Within DFT (PBE), AlGa4SbAs4 (Cm) is found to have a Ga4AlSb5–Ga4AlAs5 mixing energy (Imm2 endmembers as reference) of 8.889 meV per atom.